## aqueous [Ge(OH)6]²⁻ ion, octahedral structure, 2S + 1 = 1
B3LYP-D4/C-PCM with no outer waters results
harmonic wavenumber of the highest-frequency mode: 3807 cm-1

## [InF(H2O)5]²⁺(aq), octahedral structure, 2S + 1 = 1
B3LYP-D4/C-PCM with no outer waters results
harmonic wavenumber of the highest-frequency mode: 3794 cm-1

## aqueous [In(C2HO4)(H2O)6]²⁺, pentagonal bipyramidal, singlet, ligand bound by 1 carboxyl O, protonated at carboxyl O; ligand, in any protonation state: oxalate
B3LYP-D4/C-PCM with no outer waters results
harmonic wavenumber of the highest-frequency mode: 3819 cm-1

## [Al(C2H5O7P2)(OH)(H2O)3]⁻(aq), octahedral, singlet, ligand bound by 2 phosphoryl O, protonated at alcohol O and phosphoryl O; ligand, in any protonation state: 1-hydroxyethane-1,1-diphosphonate
B3LYP-D4/C-PCM with no outer waters results
harmonic wavenumber of the highest-frequency mode: 3833 cm-1